DFT results

DFT (PBE) predicts that GeF2 [P42/mnm] (remark: doubtful: it includes the strain energy of another functional's geometry) has an energy relative to the Pnma phase of 119.5 meV/atom.